When LaBiSc2O6 (space group P-3m1, No. 164) is calculated with DFT (LDA), the hole mass (harmonic mean over directions) is 1.513 m_e.